Computed values

formula & symmetry & theory & lowest optical phonon at the zone centre (negative if imaginary) [cm⁻¹] & mean electronic relative permittivity & long-wavelength refractive index (mean over directions) \\
\hline
monoclinic KO2Cl & C2/c & r2SCAN meta-GGA & 28.66 & 2.306 & 1.519 \\